DFT results

Calculations on a trivalent silicon center bonded to two Si and one O near the interface of (001) silicon with a SiO2 interlayer capped by HfO2 (model 2) (0.6 Å deep in Si, interface 4, bottom Si(001)/SiO2 interface) with HISS (remark: one site in one model; the same calculation in HSE06 failed its lab check) yield an ε(+1/0) − E_VBM, Si of 0.31 eV.
With HISS, we obtain for interstitial H near the interface of SiO2 on Si(001) (model 2) (0.1 Å into the Si from interface 2, bonded to 2 Si at charge +1, bonded to 1 Si at charge -1) (remark: one site in one model; one charge is only metastable; the same calculation in HSE06 missed its lab check) an ε(0/-1) − E_VBM, Si of 1.55 eV.
Calculations on V_N near the Si3N4/Si(001) interface (3-coordinated site (all Si) in amorphous Si3N4, 4.3 Å away from interface 2) with TASK (remark: one site in one model; the same calculation in HSE06 missed its lab check) yield an ε(+1/0) − E_VBM, Si of 0.35 eV.
Calculations on V_O near the Si4O5N2/Si(001) interface (2-coordinated site (all Si) in amorphous Si4O5N2, 4.3 Å away from interface 1) with TASK (remark: one site in one model; one charge is only metastable; the same calculation in HSE06 missed its lab check) yield an ε(+2/+1) − E_VBM, Si of -0.52 eV, an ε(+2/0) − E_VBM, Si of -1.58 eV and an ε(+1/0) − E_VBM, Si of -2.64 eV.